Simulation summary

| Crystal | System | Functional | Result |
|---|---|---|---|
| gas-phase protolysis Rh(Me-amd)(CO)2 + CH3OH → Rh(CH3O)(CO)2 + HMe-amd | HMe-amd: N,N'-dimethylacetamidine, Me-amd: N,N'-dimethylacetamidinate | ωB97M-V//ωB97X-D3(BJ) | Eckart tunnelling factor κ at 100 °C for the highest TS 1; Eckart tunnelling factor κ at 200 °C for the highest TS 1; Eckart tunnelling factor κ at 300 °C for the highest TS 1; Eckart tunnelling factor κ at 400 °C for the highest TS 1 |
| the gas-phase reaction Al(CH3CH(CH3)O)(CH3)2 + cyclo[OSiH2OSiH2OSiH2OSiH2] → Al(OSiH2OSiH2OSiH2OSiH2OCH(CH3)2)(CH3)2 | second reactant: a molecular model of a siloxane ring of four Si; surface modeled: silica | ωB97M-V//ωB97X-D3(BJ) | Eckart tunnelling factor κ at 100 °C for the highest TS 1; Eckart tunnelling factor κ at 200 °C for the highest TS 1; Eckart tunnelling factor κ at 300 °C for the highest TS 1; Eckart tunnelling factor κ at 400 °C for the highest TS 1 |
| the gas-phase abstraction In(CH3)3 + CH3 → In(CH2)(CH3)2 + CH4 | - | ωB97M-V//ωB97X-D3(BJ) | Eckart tunnelling factor κ at 100 °C for the highest TS 11; Eckart tunnelling factor κ at 200 °C for the highest TS 4; Eckart tunnelling factor κ at 300 °C for the highest TS 2.5; Eckart tunnelling factor κ at 400 °C for the highest TS 1.9 |
| gas-phase reaction Ru(tmm)(CO)2 + Si(NH2)(OSiH3)3 → RuH(NHSi(OSiH3)3)(tmm)(CO)2 | second reactant: a molecular model of an amino group on oxide; surface modeled: silicon oxynitride; tmm: trimethylenemethane | ωB97M-V//ωB97X-D3(BJ) | Eckart κ(T) at T = 100 °C for the highest TS of the reaction on the singlet surface 1; Eckart κ(T) at T = 200 °C for the highest TS of the reaction on the singlet surface 1; Eckart κ(T) at T = 300 °C for the highest TS of the reaction on the singlet surface 1; Eckart κ(T) at T = 400 °C for the highest TS of the reaction on the singlet surface 1 |
| gas-phase reaction Si(CH3)2(N(CH3)2)2 + Si(OH)2(OSiH3)2 → Si(CH3)2(N(CH3)2)(OSi(OH)(OSiH3)2) + HN(CH3)2 | second reactant: a molecular model of a geminal silanol; surface modeled: silica | ωB97M-V//ωB97X-D3(BJ) | Eckart tunnelling factor κ at 100 °C for the highest TS 1; Eckart tunnelling factor κ at 200 °C for the highest TS 1; Eckart tunnelling factor κ at 300 °C for the highest TS 1; Eckart tunnelling factor κ at 400 °C for the highest TS 1 |
| the gas-phase abstraction MoOF4 + CH3 → MoOF3 + CH3F | - | ωB97M-V//ωB97X-D3(BJ) | Eckart tunnelling factor κ at 100 °C for the highest TS 1.6; Eckart tunnelling factor κ at 200 °C for the highest TS 1.3; Eckart tunnelling factor κ at 300 °C for the highest TS 1.2; Eckart tunnelling factor κ at 400 °C for the highest TS 1.1 |
| PtCl₂(CO)₂ + SiH₄ → PtH(SiH₃)Cl₂(CO)₂ (gas phase, oxidative addition) | - | ωB97M-V//ωB97X-D3(BJ) | Eckart tunnelling factor κ at 100 °C for the highest TS 1; Eckart tunnelling factor κ at 200 °C for the highest TS 1; Eckart tunnelling factor κ at 300 °C for the highest TS 1; Eckart tunnelling factor κ at 400 °C for the highest TS 1 |
| gas-phase ligand exchange SiCl4 + SiH2Cl2 → SiHCl3 + SiHCl3 | - | ωB97M-V//ωB97X-D3(BJ) | Eckart tunnelling factor κ at 100 °C for the highest TS 1; Eckart tunnelling factor κ at 200 °C for the highest TS 1; Eckart tunnelling factor κ at 300 °C for the highest TS 1; Eckart tunnelling factor κ at 400 °C for the highest TS 1 |